DFT results

We ran DFT (PBEsol) on ZnHfO$_3$ (No. 161) (under uniaxial strain of +1.5% in the [1-100] direction) and found that its minimum optical phonon frequency ω$_{min}$ at the Γ point (imaginary modes negative) is 76.22 cm^-1, its orientationally averaged electronic relative permittivity ε$_r$,∞ is 4.843 and its orientationally averaged refractive index in the long-wavelength limit is 2.201.

We ran r2SCAN+rVV10 on KAg$_2$VO$_4$ (No. 121) (remark: doubtful: it relaxed to a cell whose proportions differ from the given one's by over 8%) and found that its CBM effective mass is 1.16 m_e.

When MgBiS$_2$I (No. 12) is calculated with PET-OMat-S (machine-learned potential) (remark: without LO-TO splitting), the highest Γ-point phonon frequency is 297 cm^-1.

When MgTiIrAl (No. 216) is calculated with DFT (r2SCAN), the V/N is 15.0 Å³ per atom.